Simulation summary

[PBE0-D3(BJ)] the gas-phase reaction GaMe(NH2)2 → GaMe(NH2) + NH2 (remark: not checked against measurements; a structure keeps a stray imaginary mode): ΔH_diss(298 K) of the bond = 367.2 kJ/mol, entropy change of the reaction at 298 K and 1 bar = 148 J/(mol K)
[PBE0-D3(BJ)] gas-phase reaction Co(C5Me5)2 → Co(C5Me5) + C5Me5 (remark: not checked against measurements; a ground state's spin is unsure): ΔH_diss(298 K) of the bond = 367.7 kJ/mol, entropy change of the reaction at 298 K and 1 bar = 218 J/(mol K)
[ωB97M(2)//PBE0-D3(BJ)] gas-phase reaction AlCl3(thf) → AlCl3 + THF, thf: tetrahydrofuran (remark: this method missed its lab check): ΔH_diss(298 K) of the bond = 154.9 kJ/mol
[r2SCAN-D4//PBE0-D3(BJ)] gas-phase reaction SiMe3(SiH3) → SiMe3 + SiH3: ΔH_diss(298 K) of the bond = 303.3 kJ/mol
[PBE0-D3(BJ)] gas-phase reaction InF3(py) → InF3 + pyridine, py: pyridine (remark: this method missed its lab check): ΔH_diss(298 K) of the bond = 149.9 kJ/mol, entropy change of the reaction at 298 K and 1 bar = 135 J/(mol K)
[ωB97M(2)//PBE0-D3(BJ)] gas-phase reaction La(dmae)3 → La(dmae)2 + dmae, dmae: 2-dimethylaminoethoxo (remark: not checked against measurements; the functionals disagree widely): ΔH_diss(298 K) of the bond = 518.1 kJ/mol
[ωB97M(2)//PBE0-D3(BJ)] gas-phase reaction SnCl2(OH2) → SnCl2 + H2O (remark: not checked against measurements): ΔH_diss(298 K) of the bond = 63.0 kJ/mol
[CCSD(T)//PBE0-D3(BJ)] gas-phase reaction Hf(NMe2)3(OEt) → Hf(NMe2)3 + OEt (remark: not checked against measurements): ΔH_diss(298 K) of the bond = 516.6 kJ/mol
[r2SCAN-D4//PBE0-D3(BJ)] gas-phase reaction Pd(dmp)2 → Pd(dmp) + dmp, dmp: 3-dimethylaminopropyl (remark: not checked against measurements): ΔH_diss(298 K) of the bond = 332.9 kJ/mol
[CCSD(T)//PBE0-D3(BJ)] gas-phase reaction CoCl2(NH3) → CoCl2 + NH3: ΔH_diss(298 K) of the bond = 106.2 kJ/mol
[CCSD(T)//PBE0-D3(BJ)] gas-phase reaction AlMe3(AsH3) → AlMe3 + AsH3: ΔH_diss(298 K) of the bond = 31.1 kJ/mol
[ωB97M-V//PBE0-D3(BJ)] gas-phase reaction BiBr2 → BiBr + Br (remark: not checked against measurements; spin-orbit coupling is treated only roughly): ΔH_diss(298 K) of the bond = 201.6 kJ/mol, Δ_rG (298 K, 1 bar) = 171 kJ/mol, Δ_rG (500 K, 1 bar) = 150 kJ/mol, Δ_rG (700 K, 1 bar) = 128 kJ/mol
[ωB97M(2)//PBE0-D3(BJ)] gas-phase reaction TeH(hmds) → TeH + hmds, hmds: bis(trimethylsilyl)amido (remark: not checked against measurements; spin-orbit coupling is treated only roughly): ΔH_diss(298 K) of the bond = 237.6 kJ/mol
[ωB97M-V//PBE0-D3(BJ)] gas-phase reaction Zn(NMe2)(OH) → Zn(OH) + NMe2 (remark: not checked against measurements): ΔH_diss(298 K) of the bond = 279.9 kJ/mol, Δ_rG (298 K, 1 bar) = 230 kJ/mol, Δ_rG (500 K, 1 bar) = 196 kJ/mol, Δ_rG (700 K, 1 bar) = 163 kJ/mol
[CCSD(T)//PBE0-D3(BJ)] gas-phase reaction Fe(C2H4)(CO)4 → Fe(CO)4 + C2H4 (remark: a ground state's spin is unsure; a large T1 diagnostic): ΔH_diss(298 K) of the bond = 161.2 kJ/mol
[CCSD(T)//PBE0-D3(BJ)] gas-phase reaction SbMeCl2 → SbCl2 + Me: ΔH_diss(298 K) of the bond = 247.8 kJ/mol
[r2SCAN-D4//PBE0-D3(BJ)] the gas-phase reaction AlCl(NMe2)2 → AlCl(NMe2) + NMe2 (remark: not checked against measurements): ΔH_diss(298 K) of the bond = 347.4 kJ/mol
[ωB97M(2)//PBE0-D3(BJ)] gas-phase reaction Ga(NH2) → Ga + NH2 (remark: not checked against measurements): ΔH_diss(298 K) of the bond = 364.8 kJ/mol
[ωB97M-V//PBE0-D3(BJ)] gas-phase reaction Hf(NMe2)4(NMe3) → Hf(NMe2)4 + NMe3 (remark: not checked against measurements): ΔH_diss(298 K) of the bond = 44.8 kJ/mol, Δ_rG (298 K, 1 bar) = -11 kJ/mol, Δ_rG (500 K, 1 bar) = -48 kJ/mol, Δ_rG (700 K, 1 bar) = -84 kJ/mol
[PBE0-D3(BJ)] gas-phase reaction SeBr2 → SeBr + Br: ΔH_diss(298 K) of the bond = 200.1 kJ/mol, entropy change of the reaction at 298 K and 1 bar = 115 J/(mol K)
[ωB97M-V//PBE0-D3(BJ)] the gas-phase reaction Mo(PhEt)2 → Mo(PhEt) + PhEt, PhEt: ethylbenzene (remark: not checked against measurements; unsure, as CCSD(T) disagrees): ΔH_diss(298 K) of the bond = 341.3 kJ/mol, Δ_rG (298 K, 1 bar) = 278 kJ/mol, Δ_rG (500 K, 1 bar) = 234 kJ/mol, Δ_rG (700 K, 1 bar) = 191 kJ/mol
[PBE0-D3(BJ)] gas-phase reaction ReCp(CO)2(CNMe) → ReCp(CO)2 + CNMe, CNMe: methyl isocyanide (remark: not checked against measurements): ΔH_diss(298 K) of the bond = 298.6 kJ/mol, entropy change of the reaction at 298 K and 1 bar = 139 J/(mol K)
[ωB97M(2)//PBE0-D3(BJ)] gas-phase reaction In(OH)3 → In(OH)2 + OH (remark: not checked against measurements): ΔH_diss(298 K) of the bond = 350.6 kJ/mol
[r2SCAN-D4//PBE0-D3(BJ)] the gas-phase reaction SiF3(NC4H8) → SiF3 + NC4H8, NC4H8: pyrrolidino (remark: not checked against measurements): ΔH_diss(298 K) of the bond = 399.4 kJ/mol